Simulation summary

We ran r2SCAN+rVV10//rev-vdW-DF2 on an adlayer of IrCp on Ir(211) (1.09 nm² cell) (remark: not checked against measurements) and found that its E_form per adsorbate (mean, 0.9 nm⁻², reference states Ir(s), CH4(g), H2(g)) is 4.15 eV, its E_form per adsorbate (mean, 1.8 nm⁻², reference states Ir(s), CH4(g), H2(g)) is 4.23 eV, its E_form per adsorbate (mean, 2.7 nm⁻², reference states Ir(s), CH4(g), H2(g)) is 4.44 eV and its E_form per adsorbate (mean, 3.7 nm⁻², reference states Ir(s), CH4(g), H2(g)) is 5.05 eV.

We ran r2SCAN+rVV10//rev-vdW-DF2 on adsorbed N(CH3)2 on the Ni/Si-terminated (111) surface of NiSi (1.16 nm² cell) (remark: not checked against measurements; the surface itself rearranges; a forced packing, past saturation) and found that its mean formation energy per adsorbate at 6.0 per nm², referenced to CH4(g), NH3(g) and H2(g) is 1.71 eV and its mean formation energy per adsorbate at 6.9 per nm², referenced to CH4(g), NH3(g) and H2(g) is 2.18 eV.

We ran rev-vdW-DF2 on an adsorbate layer of SiCl on TaSi2(10-12) with Si termination (1.53 nm² cell) (remark: not checked against measurements; the surface itself rearranges) and found that its mean formation energy per adsorbate at 5.2 per nm², referenced to SiH4(g), HCl(g) and H2(g) is -1.54 eV, its mean formation energy per adsorbate at 6.5 per nm², referenced to SiH4(g), HCl(g) and H2(g) is -1.44 eV, its mean formation energy per adsorbate at 10.5 per nm², referenced to SiH4(g), HCl(g) and H2(g) is -1.04 eV and its mean formation energy per adsorbate at 11.1 per nm², referenced to SiH4(g), HCl(g) and H2(g) is -0.97 eV.

We ran RPBE//rev-vdW-DF2 on adsorbed CN on the Al/Ir-terminated (110) surface of IrAl (1.02 nm² cell) (remark: not checked against measurements; at best metastable in rev-vdW-DF2; a forced packing, past saturation) and found that its mean formation energy per adsorbate at 12.7 per nm², referenced to CH4(g), NH3(g) and H2(g) is 3.86 eV.

When an adlayer of atomic Ru on Ru(0001) (1.02 nm² cell) is calculated with RPBE//rev-vdW-DF2 (remark: not checked against measurements; lies above a mixture of thinner and denser layers in rev-vdW-DF2), the average formation energy per adsorbed species at 3.9 per square nanometre, referred to solid ruthenium is 0.89 eV, the average formation energy per adsorbed species at 5.9 per square nanometre, referred to solid ruthenium is 0.71 eV, the average formation energy per adsorbed species at 7.9 per square nanometre, referred to solid ruthenium is 0.49 eV, the average formation energy per adsorbed species at 9.8 per square nanometre, referred to solid ruthenium is 0.43 eV, the average formation energy per adsorbed species at 11.8 per square nanometre, referred to solid ruthenium is 0.29 eV and the average formation energy per adsorbed species at 13.8 per square nanometre, referred to solid ruthenium is 0.18 eV.

We ran r2SCAN+rVV10//rev-vdW-DF2 on the molybdenum (110) surface with adsorbed NH2 (1.12 nm² cell) and found that its average formation energy per adsorbate with respect to NH3 and H2 gases, 0.9 adsorbates/nm² is -1.30 eV, its average formation energy per adsorbate with respect to NH3 and H2 gases, 3.6 adsorbates/nm² is -1.30 eV, its average formation energy per adsorbate with respect to NH3 and H2 gases, 5.3 adsorbates/nm² is -1.30 eV, its average formation energy per adsorbate with respect to NH3 and H2 gases, 7.1 adsorbates/nm² is -1.30 eV, its average formation energy per adsorbate with respect to NH3 and H2 gases, 8.0 adsorbates/nm² is -1.20 eV and its average formation energy per adsorbate with respect to NH3 and H2 gases, 8.9 adsorbates/nm² is -1.13 eV.

When atomic O adlayer on Al/Co-terminated CoAl(110) (0.91 nm² cell) is calculated with optB88-vdW//rev-vdW-DF2 (remark: not checked against measurements; the surface itself rearranges; at best metastable in rev-vdW-DF2; lies above a mixture of thinner and denser layers in rev-vdW-DF2), the average formation energy per adsorbate with respect to O2 gas, 14.3 adsorbates/nm² is -3.32 eV.

We ran optB88-vdW//rev-vdW-DF2 on an adlayer of Me-amd on Ni-terminated δ-Ni2Si(100) (axes b < a < c) (1.05 nm² cell, Me-amd: N,N'-dimethylacetamidinate) (remark: not checked against measurements) and found that its mean formation energy per adsorbate at 1.0 per nm², referenced to CH4(g), NH3(g) and H2(g) is 2.79 eV, its mean formation energy per adsorbate at 1.9 per nm², referenced to CH4(g), NH3(g) and H2(g) is 2.74 eV, its mean formation energy per adsorbate at 2.9 per nm², referenced to CH4(g), NH3(g) and H2(g) is 2.72 eV and its mean formation energy per adsorbate at 3.8 per nm², referenced to CH4(g), NH3(g) and H2(g) is 2.89 eV.

When the N(CH3)2 adsorbate layer on the Si termination of TiSi(210) (axis convention b < c < a) (0.97 nm² cell) is calculated with optB88-vdW//rev-vdW-DF2 (remark: not checked against measurements), the mean formation energy per adsorbate at 1.0 per nm², referenced to CH4(g), NH3(g) and H2(g) is 0.98 eV, the mean formation energy per adsorbate at 2.1 per nm², referenced to CH4(g), NH3(g) and H2(g) is 1.00 eV, the mean formation energy per adsorbate at 3.1 per nm², referenced to CH4(g), NH3(g) and H2(g) is 0.98 eV, the mean formation energy per adsorbate at 4.1 per nm², referenced to CH4(g), NH3(g) and H2(g) is 1.01 eV, the mean formation energy per adsorbate at 5.1 per nm², referenced to CH4(g), NH3(g) and H2(g) is 1.19 eV and the mean formation energy per adsorbate at 6.2 per nm², referenced to CH4(g), NH3(g) and H2(g) is 1.61 eV.

When an adlayer of NH2 on Si-terminated MnP-type RhSi(011) (axes b < a < c) (1.58 nm² cell) is calculated with optB88-vdW//rev-vdW-DF2 (remark: not checked against measurements; the surface itself rearranges; may be far too high, as forms that rebuild the surface were set aside), the average formation energy per adsorbate with respect to NH3 and H2 gases, 13.9 adsorbates/nm² is -0.15 eV.

We ran optB88-vdW//rev-vdW-DF2 on an adlayer of EtCp on Si-terminated CoSi2(111) (1.12 nm² cell) (remark: not checked against measurements; a forced packing, past saturation) and found that its average formation energy per adsorbate with respect to CH4 and H2 gases, 5.4 adsorbates/nm² is 7.28 eV.

We ran optB88-vdW//rev-vdW-DF2 on adsorbed CH3C on the Al/Sc-terminated (111) surface of Al3Sc (1.16 nm² cell) (remark: not checked against measurements; the surface itself rearranges; at best metastable in rev-vdW-DF2) and found that its average formation energy per adsorbate with respect to CH4 and H2 gases, 10.3 adsorbates/nm² is 2.24 eV.

We ran r2SCAN+rVV10//rev-vdW-DF2 on NH2 adlayer on Si-terminated TiSi2 (C54) (111) (1.36 nm² cell) (remark: not checked against measurements) and found that its average formation energy per adsorbate with respect to NH3 and H2 gases, 0.7 adsorbates/nm² is -0.83 eV.

We ran RPBE//rev-vdW-DF2 on atomic O adlayer on N/Ti-terminated TiN(100) (1.07 nm² cell) (remark: not checked against measurements) and found that its average formation energy per adsorbate with respect to O2 gas, 0.9 adsorbates/nm² is -2.93 eV, its average formation energy per adsorbate with respect to O2 gas, 3.7 adsorbates/nm² is -2.66 eV and its average formation energy per adsorbate with respect to O2 gas, 5.6 adsorbates/nm² is -2.41 eV.

We ran rev-vdW-DF2 on atomic iodine adsorbed as a layer on W(110) (1.14 nm² cell) and found that its average formation energy per adsorbate with respect to I2 gas, 6.1 adsorbates/nm² is -2.30 eV, its average formation energy per adsorbate with respect to I2 gas, 7.0 adsorbates/nm² is -2.20 eV and its average formation energy per adsorbate with respect to I2 gas, 7.9 adsorbates/nm² is -1.97 eV.

When atomic phosphorus adsorbed as a layer on Cu(111) (0.9 nm² cell) is calculated with optB88-vdW//rev-vdW-DF2, the average formation energy per adsorbate with respect to PH3 and H2 gases, 1.1 adsorbates/nm² is -0.44 eV, the average formation energy per adsorbate with respect to PH3 and H2 gases, 4.4 adsorbates/nm² is -0.62 eV, the average formation energy per adsorbate with respect to PH3 and H2 gases, 6.7 adsorbates/nm² is -0.61 eV, the average formation energy per adsorbate with respect to PH3 and H2 gases, 8.9 adsorbates/nm² is -0.60 eV, the average formation energy per adsorbate with respect to PH3 and H2 gases, 11.1 adsorbates/nm² is -0.54 eV and the average formation energy per adsorbate with respect to PH3 and H2 gases, 13.3 adsorbates/nm² is -0.51 eV.

We ran rev-vdW-DF2 on Al3Ti(110)-Al surface carrying an atomic C adlayer (1.4 nm² cell) (remark: not checked against measurements; the surface itself rearranges; lies above a mixture of thinner and denser layers in rev-vdW-DF2) and found that its average formation energy per adsorbate with respect to CH4 and H2 gases, 2.1 adsorbates/nm² is 2.05 eV and its average formation energy per adsorbate with respect to CH4 and H2 gases, 4.3 adsorbates/nm² is 1.83 eV.

We ran RPBE//rev-vdW-DF2 on an adsorbate layer of CH3O on Mo5Si3(110) with Si termination (1.01 nm² cell) (remark: not checked against measurements; the surface itself rearranges; at best metastable in rev-vdW-DF2) and found that its mean formation energy per adsorbate at 11.9 per nm², referenced to CH4(g), H2O(g) and H2(g) is 1.84 eV.

We ran RPBE//rev-vdW-DF2 on C2H5 on Al-terminated theta-CuAl2(001) (1.46 nm² cell) (remark: not checked against measurements; the surface itself rearranges) and found that its average formation energy per adsorbate with respect to CH4 and H2 gases, 4.1 adsorbates/nm² is 1.44 eV, its average formation energy per adsorbate with respect to CH4 and H2 gases, 4.8 adsorbates/nm² is 1.49 eV, its average formation energy per adsorbate with respect to CH4 and H2 gases, 5.5 adsorbates/nm² is 1.60 eV, its average formation energy per adsorbate with respect to CH4 and H2 gases, 6.2 adsorbates/nm² is 1.70 eV, its average formation energy per adsorbate with respect to CH4 and H2 gases, 8.2 adsorbates/nm² is 2.12 eV and its average formation energy per adsorbate with respect to CH4 and H2 gases, 8.9 adsorbates/nm² is 2.37 eV.

We ran RPBE//rev-vdW-DF2 on atomic C adlayer on Al/Rh-terminated RhAl(110) (1.01 nm² cell) (remark: not checked against measurements; the surface itself rearranges; may be far too high, as forms that rebuild the surface were set aside) and found that its average formation energy per adsorbate with respect to CH4 and H2 gases, 9.9 adsorbates/nm² is 3.77 eV.

When an adlayer of N(CH3)2 on Si-terminated hexagonal MoSi2(10-11) (1.07 nm² cell) is calculated with r2SCAN+rVV10//rev-vdW-DF2 (remark: not checked against measurements), the mean formation energy per adsorbate at 0.9 per nm², referenced to CH4(g), NH3(g) and H2(g) is 0.92 eV, the mean formation energy per adsorbate at 1.9 per nm², referenced to CH4(g), NH3(g) and H2(g) is 1.02 eV and the mean formation energy per adsorbate at 2.8 per nm², referenced to CH4(g), NH3(g) and H2(g) is 1.15 eV.

When an adlayer of atomic Al on Rh(211) (1.07 nm² cell) is calculated with rev-vdW-DF2 (remark: not checked against measurements), the average formation energy per adsorbed species at 0.9 per square nanometre, referred to solid aluminum is -2.13 eV, the average formation energy per adsorbed species at 3.7 per square nanometre, referred to solid aluminum is -2.12 eV, the average formation energy per adsorbed species at 5.6 per square nanometre, referred to solid aluminum is -2.04 eV, the average formation energy per adsorbed species at 7.5 per square nanometre, referred to solid aluminum is -1.88 eV, the average formation energy per adsorbed species at 11.2 per square nanometre, referred to solid aluminum is -1.69 eV and the average formation energy per adsorbed species at 15.0 per square nanometre, referred to solid aluminum is -1.28 eV.

When an adlayer of TiCp on Al-terminated γ-TiAl(110) (1.83 nm² cell) is calculated with RPBE//rev-vdW-DF2 (remark: not checked against measurements; the program warned about an electronic state), the E_form per adsorbate (mean, 4.4 nm⁻², reference states Ti(s), CH4(g), H2(g)) is 5.99 eV.

We ran r2SCAN+rVV10//rev-vdW-DF2 on the Co(0001) surface with a cyclopentadienyl adlayer (0.85 nm² cell) (remark: not checked against measurements; a forced packing, past saturation; its magnetic state may differ from rev-vdW-DF2's) and found that its average formation energy per adsorbate with respect to CH4 and H2 gases, 4.7 adsorbates/nm² is 6.15 eV.